DFT (PBEsol) predicts that Ru₂LaKO₆ (space group P4/mmm) (biaxial ε∥ = -1%, (100) plane) has a lattice constant c of 7.563 Å, a density of 6.710 g/cm³, a mean distance to the nearest neighbour of 2.080 Å, a shortest distance from K to its first shell of neighbours of 2.791 Å, a longest distance from K to its first shell of neighbours of 2.897 Å and a strain normal to the (100) plane of 0.889 %. DFT (PBE) predicts that tetragonal TiCaO₃ (space group I4/mcm) (+1.5% axial strain in the [100] direction) has a lattice constant c of 7.801 Å, a density of 3.911 g/cm³, a mean distance to the nearest neighbour of 2.057 Å, a shortest distance from Ti to its first shell of neighbours of 1.950 Å, a longest distance from Ti to its first shell of neighbours of 1.979 Å and a mean transverse strain of -0.350 %. When unstrained TiCaO3 (orthorhombic, Pnma) is measured, the density is 4.1 g/cm³. When unstrained TiCaO3 (tetragonal, I4/mcm) is measured, a = 5.498, c = 7.783 Å (high-temperature phase, between 1498 and 1634 K).